DFT results

monoclinic C<sub>2</sub>PbSi<sub>7</sub> (Cm) by GFN1-xTB (tight binding) → density of states within about 0.2 eV of the Fermi level 0.067 states/eV per atom
Sc4PtAu2Ga (R-3m) by vdW-DF-cx → density of states within about 0.2 eV of the Fermi level 0.692 states/eV per atom
PrIrSi (P4/nmm) by HSE06 → density of states within about 0.2 eV of the Fermi level 0.424 states/eV per atom, spin polarisation near the Fermi level 69.54 %, largest spin moment on one atom 2.062 μB
tetragonal FeIrSi<sub>2</sub>Y (I-4m2), biaxially strained by -2% in the (001) plane by optB86b-vdW → density of states within about 0.2 eV of the Fermi level 0.509 states/eV per atom